MgCdSe2 (Pna21) by evGW0 from r²SCAN => least direct gap by evGW0 3.36 eV
Mg2ZnS3 (Cc) by evGW0 from r²SCAN => least direct gap by evGW0 5.10 eV